Simulation summary

When the (011) surface of La2Lu(BO3)3 (P21/c) is calculated with r2SCAN meta-GGA, the IP is 5.77 eV.
When a (501̄) slab of AsCd₂In₆P₉Sn₂ (C2, monoclinic) is calculated with r2SCAN+rVV10, the IP is 4.98 eV.
We ran r2SCAN meta-GGA on a (001) slab of Cu₂SiTe₃ (P4₂/mnm, tetragonal) and found that its IP is 4.66 eV.
When a (010) slab of Bi₂Cs₂Zr (Ibam, orthorhombic) is calculated with r2SCAN meta-GGA, the IP is 2.38 eV.
When a (001) slab of anti-Ruddlesden-Popper Ba₄Bi₂O is calculated with r2SCAN+rVV10, the IP is 3.07 eV.
When a (010) slab of As₂Cs₂InNa (Ibam, orthorhombic) is calculated with r2SCAN+rVV10, the IP is 1.79 eV.
We ran r2SCAN+U on a (010) slab of nickel(II) dichromate (P1̄, triclinic) and found that its IP is 8.38 eV.
We ran r2SCAN meta-GGA on a (110) slab of magnesium orthostannate (Cmmm, orthorhombic) and found that its IP is 7.42 eV.